Simulation summary

hafnon (HfO4Si), point defect Be_Hf; DD-RSH-CAM (remark: a charge may not be stable); (-1/0) CTL above the VBM 2.52 eV; (-1/0) CTL below the CBM 6.37 eV; (-2/-1) CTL above the VBM 2.73 eV; (-2/-1) CTL below the CBM 6.16 eV
diamond cubic Si, C_Si-Co_i, net spin 2 μB at charge +1 and 1 μB at charge 0; HISS (remark: the pair isn't bound at some charges; this method missed its lab check); (0/+1) CTL above the VBM 0.94 eV; (0/+1) CTL below the CBM 0.48 eV
α-Al2O3 [R-3c], interstitial Fe, net spin 0 μB at charge +2 and 1 μB at charge +1, in a metastable form at charge +1; r2SCAN (remark: the spin is unsure; a lower electronic state was found; this method missed its lab check); (+1/+2) CTL above the VBM 4.24 eV; (+1/+2) CTL below the CBM 2.91 eV
B1 MgO, point defect Ag_Mg, net spin 1 μB at charge +2 and 2 μB at charge +1; HSE06; (+1/+2) CTL above the VBM 0.35 eV; (+1/+2) CTL below the CBM 6.19 eV
polar orthorhombic HfO2 [No. 29], point defect W_Hf, net spin 1 μB at charge -5 and 0 μB at charge -6; HSE06 (remark: one charge is never the lowest (negative U); the same atoms are lower as another defect; an unsure charge correction; the host itself traps this carrier about as well); (-6/-5) CTL above the VBM 5.78 eV; (-6/-5) CTL below the CBM 0.31 eV
wurtzite GaN [P63mc], Ca on Ga's site next to P on N's site, net spin 0 μB at charge +3 and 1 μB at charge +2, in a metastable form at charge +2; r2SCAN (remark: it has rearranged away from the named sites; one charge is never the lowest (negative U); the same atoms are lower as another defect; this method missed its lab check); (+2/+3) CTL above the VBM 0.01 eV; (+2/+3) CTL below the CBM 2.35 eV
monoclinic O2Zr [No. 14], point defect Se_O, on the O site with 4 Zr neighbours at a mean 2.21 Å, net spin 0 μB at charge +6 and 1 μB at charge +5, in a metastable form at charge +6; DD-r2SCAN (remark: it has rearranged away from the named sites; one charge is never the lowest (negative U); an unsure charge correction); (+5/+6) CTL above the VBM 1.19 eV; (+5/+6) CTL below the CBM 4.82 eV
4H-CSi [No. 186], Cl_C-F_i, on the hexagonal site of C, net spin 0 μB at charge 0 and 1 μB at charge -1, in a metastable form at charge 0; DD-r2SCAN; (-1/0) CTL above the VBM 3.00 eV; (-1/0) CTL below the CBM 0.51 eV
BN [No. 216], point defect Vac_B, net spin 3 μB at charge 0 and 2 μB at charge -1; HISS (remark: this method missed its lab check); (-1/0) CTL above the VBM 2.65 eV; (-1/0) CTL below the CBM 4.01 eV